According to rev-vdW-DF2, adsorbed HCOOH on Mo(110) with preadsorbed I at 5.3 atoms/nm² (1.12 nm² surface supercell) (remark: this method missed its lab check on clean surfaces) has an adsorption energy (negative if bound) of -0.84 eV and a change in adsorption energy from the clean surface (positive if weaker) of 0.85 eV.
At the DFT-HSE06 level, an O vacancy near the interface of HfO2 on GaN(0001) (3.3 Å into the amorphous HfO2 from interface 1, the Ga face, (0001), of GaN against HfO2, at a site bonded to 4 Hf, Fermi level at the VBM of GaN, against O2 molecules) (remark: one site in one model; the defect moves or rebonds away from this site; a lower structure may be missing; not checked against measurements) shows a formation energy (charge +2) of -2.22 eV.
According to LAK on r²SCAN geometries, an In atom (bonded to 4 O; to 6 O without the defect; 2.99 Å from the defect) at interstitial H (charge -1; as a hydroxyl; nearest metals Zn at 2.5 Å, In at 2.5 Å, In at 2.7 Å, In at 2.8 Å and In at 3.0 Å) in amorphous In-Ga-Zn oxide (In:Ga:Zn = 4:1:1) (remark: such values missed their lab check, which had only other elements; a learned potential made the glass; metals trap two of the electrons, and in HSE06 such forms are almost never as stable as charge +1; includes a lasting rearrangement of the glass) has a quadrupole coupling C_Q of ¹¹⁵In of -321 MHz.
According to r²SCAN on HSE06 geometries, the (Ge$_{\mathrm{Ga}}$–Fe$_{\mathrm{Ga}}$) defect complex in β-Ga$_2$O$_3$ (charge 0, spin 2, on the Ga site with 4 O at a mean 1.84 Å and the Ga site with 6 O at a mean 2.00 Å, about C1 symmetry, nucleus: O with 2 Ga at 1.79 to 1.90 Å and 1 Fe at 2.06 Å, 2.06 Å from the atom with the most spin) has a quadrupole coupling eQVzz/h of ¹⁷O of -4.39 MHz and a net spin on the atom (in its Voronoi cell) of 0.056 electrons.
According to LC-ωPBE-D3(BJ)/SMD//B3LYP-D4 with no outer waters and a literature proton hydration energy, [Zr(C$_4$H$_3$O$_6$)(OH)(H$_2$O)$_3$] = [Zr(C$_4$H$_3$O$_6$)(OH)$_2$(H$_2$O)$_2$]⁻ + H⁺ in aqueous solution (ligand, in any protonation state: L-tartrate) (remark: the same calculation in ωB97M-V/SMD missed its lab check; the method's mean absolute error on like measurements is 4.1 log units) has a pKa at 25 °C of 8.3.
At the HSE06 ΔSCF on r²SCAN+rVV10 geometries level, a Si atom (bonded to 4 Cl, and to 2 O of the surface) of intact adsorbed SiCl4 on (10$\bar{1}$0) surface of AlN with one OH group bound to each outermost aluminum atom and one hydrogen atom to each outermost nitrogen atom (θ = 1.08 nm⁻²) (remark: its lab check passed, but had no case like this; the surface is metastable, as it has a lower form; at best metastable, as a reacted form is lower) shows a core-level Si 2p3/2 binding energy (from the vacuum level of the adsorbate-free surface, calibrated to one measured line) of 108.15 eV.
At the r²SCAN-D4//ωB97X-D3(BJ) level, the gas-phase protolysis Co(Me-amd)2 + HCl → Co(Me-amd)Cl + HMe-amd (HMe-amd: N,N'-dimethylacetamidine, Me-amd: N,N'-dimethylacetamidinate) (remark: the same calculation in ωB97M-V missed its lab check on transition metals' reaction enthalpies) shows a reaction enthalpy at 298 K of -38.7 kJ/mol.
At the G0W0@ωB97X-D3(BJ)//ωB97X-D3(BJ) level, gaseous MgCl(OMe) (name: chloro(methoxo)magnesium) (remark: not checked against measurements) shows a binding energy of occupied level 8 (counted from the highest, with levels of like energy grouped) of 29.8 eV.
According to ωB97X-D3(BJ), an intermediate of the gas-phase ligand exchange Pt(CH3)2(cod) + GeH4 → PtH(CH3)(cod) + GeH3CH3 (singlet, whose only reacting bonds are the old Pt-C and the new Pt-H; cod: 1,5-cyclooctadiene) has a Ge-C distance (bond that the reaction forms) of 2.97 Å and a Ge-C Mayer bond order (bond that the reaction forms) of 0.07.
According to HSE06 on r²SCAN geometries, a Zn atom (neighbours O at 1.91, 1.96, 1.98, 2.10 and 2.27 Å; nearest metal Zn at 2.83 Å; 2.67 Å from the defect) at interstitial H (charge +1; as a hydroxyl; nearest metals In at 2.6 Å, In at 2.6 Å, Zn at 2.7 Å, Zn at 2.7 Å and In at 3.0 Å) in amorphous mixed oxide of indium, gallium and zinc in the atomic proportions 5:1:6 (remark: such values missed their lab check; a learned potential made the glass) has a quadrupole coupling C_Q of ⁶⁷Zn of 16.6 MHz and a field-gradient asymmetry η of 0.34.
At the DD-PBE0 level, a substitutional fluorine impurity (F_O) in an amorphous oxide of In and Ga in the atomic ratio 1:5 (remark: a learned potential made the glass; not checked against measurements; a lower hop is often missed; one hop doesn't show how mobile it is) shows a standard deviation over sites of the lowest single-hop barrier (charge +1, F moves to another place) of 0.66 eV.
According to r²SCAN ΔSCF on r²SCAN+rVV10 geometries, a C atom (bonded to H and 2 O) of intact adsorbed HCOOH on aminated m-HfO$_2$(001) surface with bridging NH$_2$ and bridging OH coverages of 3.8 and 3.8 nm⁻², respectively (θ = 0.95 nm⁻²) (remark: not checked against measurements; the surface is metastable, as it has a lower form; at best metastable, as a reacted form is lower; less sure, as electrons probably drifted into a level that the hole pulls down) has a core-level C 1s binding-energy shift (relative to C bonded to H and 2 O in gaseous HCOOH) of -1.71 eV and a final-state (screening) part of the C 1s shift (relative to C bonded to H and 2 O in gaseous HCOOH) of -2.25 eV.
At the DFT-r2SCAN level, titanium substituted for aluminum at the coincidence-site-lattice (CSL) interface of Al$_3$Sc(111) and Ru(0001) (lowest-energy site, 1 solute atom per 0.87 nm², 3:13 coincidence of surface unit cells, 16.1° in-plane rotation, Ru strained by 2.7% and 2.7%) (remark: an idealized interface, with no sites tried inside the Ru) shows a shortest Ti-Ru distance from the solute of 2.27 Å, a shortest Ti-Al distance from the solute of 2.70 Å, a shortest Ti-Sc distance from the solute of 2.97 Å, a Bader charge of the Ti solute of 1.02 e, a Hirshfeld magnetic moment of the Ti solute of 0.00 μB and a Voronoi volume of the Ti solute of 16.3 Å³.
At the r²SCAN+rVV10 with HSE06 band edges level, a Li$_{\mathrm{Mo}}$ center in 3R-MoS$_2$ [R3m] shows a zero phonon line (hole capture at charge -2) of 0.88 eV, a relaxation energy (hole capture at charge -2) of 0.05 eV and an emission width at 300 K (hole capture at charge -2) of 0.12 eV.
At the HSE06 on r²SCAN geometries level, InAlP$_2$(P-4m2):S_P 6.25%, 1.4×10²¹ cm⁻³ (long-range-ordered alloy, regularly spaced neutral dopants, constrained to the pristine r2SCAN cell, no SO coupling) (remark: not checked against measurements) shows a shift on doping of the lowest level into which the conduction band edge splits of -0.291 eV, a spectral weight of the lowest level into which the conduction band edge splits of 37 %, a shift on doping of the second-lowest level into which the conduction band edge splits of 0.014 eV and a spectral weight of the second-lowest level into which the conduction band edge splits of 59 %.
At the optB88-vdW//rev-vdW-DF2 level, the reaction Ti(N(CH3)2)3* → Ti(N(CH3)2)2* + N(CH3)2* on Si/Ti-terminated C54-TiSi2(131) (axes a < b < c) (remark: the same calculation in rev-vdW-DF2 missed its lab check) shows an activation barrier from the adsorbed reactant of 1.05 eV.
At the PBEsol on HSE06 geometries level, vanadium at the Si position next to Ga at the Si position in 4H-SiC (4H polytype, charge -1, spin 1/2, on the hexagonal site of Si and the quasi-cubic site of Si, about Cs symmetry, nucleus: Ga with 4 C at 1.99 to 2.02 Å, part of the defect, 3.08 Å from the atom with the most spin) shows a quadrupole coupling eQVzz/h of ⁶⁹Ga of 13.5 MHz and a net spin on the atom (in its Voronoi cell) of -0.002 electrons.
According to RPBE, a germanium dangling bond with two Si back-bonds and one Ge back-bond near the SiO$_2$/Si$_{0.75}$Ge$_{0.25}$(001) interface, Si$_{0.75}$Ge$_{0.25}$ relaxed (1.4 Å into the Si0.75Ge0.25 from interface 1, total charge 0, reaction: Ge• + HF → Ge-F + H) (remark: one path at one site in one model; the released atom ends up bonded, not free; not checked against measurements) has a forward barrier of 1.42 eV, a reverse barrier of 0.83 eV and a reaction energy (final less initial state) of 0.60 eV.
According to RPBE, diffusion of the Rh self-interstitial along the coincidence interface of RhAl(110) with O-terminated α-quartz SiO2(0001) (domain-matched at 10:6 surface unit cells, 0° twist, SiO$_2$ carrying strains of 0.9% and -1.1%) (remark: the same calculation in r2SCAN missed its lab check; an idealized interface; metastable, as the host can rebuild around the defect; not relaxed in its magnetic state) has a migration barrier (along [1-10]) of 2.40 eV, a migration barrier in the easiest direction minus the bulk's of 1.92 eV and a migration barrier in the easiest direction minus the bulk's, plus the segregation energy of -3.29 eV.
According to LDA on r²SCAN+rVV10 geometries, a ferroelectric o-phase (Pca21) ZrO$_2$ (001) layer between two grounded Ti-terminated TiC (111) contacts (single-domain slab with 8 cation planes, rock-salt-structured TiC strained to match it, abrupt contacts, P = 0 for cubic fluorite) (remark: the same calculation in HSE06 missed its lab check; the film became distorted at an interface) has an electron barrier (interface that the polarization points away from) of 0.44 eV, an electron barrier (interface that the polarization points toward) of 0.33 eV, a hole barrier (interface that the polarization points away from) of 3.35 eV and a hole barrier (interface that the polarization points toward) of 3.46 eV.
At the PBEsol on r²SCAN geometries level, an extra Rh atom in densified amorphous SiO2 (charge +1, mean over cells) (remark: not checked against measurements; the glass is a bond-switching model) shows a barrier to migrate 10 Å from its lowest site of 0.91 eV.
At the r²SCAN+rVV10 level, an isolated Sb adatom at the A step of stepped Al(111) (square microfacet) (remark: this method missed its lab check on barriers) shows a hopping barrier on the upper terrace of 0.213 eV, a hopping barrier along the step's foot of 0.405 eV, a barrier for descending the step by a hop, from its upper edge of 0.512 eV, a Ehrlich-Schwoebel barrier by a hop (descent saddle less terrace saddle) of 0.266 eV, a barrier for descending the step by exchange, from its upper edge of 0.502 eV and a Ehrlich-Schwoebel barrier by exchange (descent saddle less terrace saddle) of 0.256 eV.
At the r²SCAN+rVV10 level, Fe_2/SiO$_2$(101) (α-cristobalite, 2.4 OSiMe3 nm⁻², 2.4 OH nm⁻²) (most favorable lying-down configuration) (remark: may include a change of the surface itself; an atom lies within the surface; the flat form isn't level) shows a shortest Fe-Fe distance within the cluster of 2.12 Å, a shortest distance to a surface O atom of 2.22 Å, a net Bader charge on the cluster of 0.27 e, a net Hirshfeld spin moment on the cluster of 6.0 μB and an adhesion energy against the free cluster frozen in this shape (positive if bound) of 1.10 eV.
At the PBE0-D3(BJ)//ωB97X-D3(BJ) level, the reactant complex of the gas-phase reaction Hf(CH3O)(MeCp)2(CH3) + HOSiH2OSiH2OH → Hf(OSiH2OSiH2OH)(CH3O)(MeCp)(CH3) + MeCpH (singlet; path: direct proton transfer from the second OH; second reactant: a molecular model of a pair of neighbouring silanols; surface modeled: silica; MeCpH: 1-methylcyclopentadiene) (remark: not checked against measurements) shows an enthalpy at 298 K relative to the separated reactants of -59.3 kJ/mol.